Simulation summary

Na2PdF4 (space group No. 14), (11-1) surface plane, F termination above F and F by r²SCAN -> surface energy 0.32 J/m^2